trigonal MgNaTeI [#156] by DFT (PBEsol) -> volume 33.2 Å3/atom
tetragonal ordered CdS₀.₅Se₀.₂₅Te₀.₂₅ [#82] by DFT (PBEsol) (remark: doubtful) -> mean clamped-ion dielectric constant 7.645, mean phonon thermal conductivity κ_ph at a temperature of 300 K 5.135 W/(m·K), κ_L (⊥ c, 300 K) 5.054 W/(m·K), κ_L,c(300 K) 5.296 W/(m·K), isotopically pure lattice thermal conductivity κ_pure at 300 K, averaged over x, y and z 5.214 W/(m·K), directionally averaged long-wavelength refractive index 2.765
SrZnSeO5 [C2/c] by r2SCAN+D3(BJ)-ATM -> total (electronic + ionic) dielectric constant 16.2
monoclinic Ti₄W [#12] by HSE03 -> theoretical energy band gap 0.00 eV
orthorhombic Al₂Ni [#65] by optB86b-vdW -> average DOS within approximately ±0.2 eV of the Fermi level 0.413 states/eV per atom
rhombohedral Cd₃Be₂Se₅ [#160], on the lattice of Be2Zn3Se5 by MACE-MPA-0 (machine-learned potential) (remark: without LO-TO splitting) -> highest Γ-point phonon frequency 591 cm-1
thortveitite-type In2Ge2O7 [C2/m] by r2SCAN+D3(BJ) -> mean clamped-ion dielectric constant 3.573, directionally averaged long-wavelength refractive index 1.890
trigonal Sn₂Ir₂Mg [#164], -0.75% biaxial strain in the (11-20) plane by PET-OMat-S (machine-learned potential) -> energy relative to the unstrained structure 1.535 meV/atom, ⟨σ_∥⟩ (tension positive) -1.682 GPa